First-principles data

| Crystal | Space group | System | Functional | Remark | Net magnetic moment [μB/atom] |
|---|---|---|---|---|---|
| Cu2CoMn3O8 | P2/c | - | r2SCAN meta-GGA | - | 0.71 |
| La2Mn2O7 | Cmc21 | - | PBE+U | - | 0.55 |
| Ba2FeMoSe6 | I4/m | at p = 3 GPa | r2SCAN+rVV10 | - | 0.39 |
| MnHg2Ge2 | Fmmm | - | vdW-DF-C09 | not the ground state | 0.15 |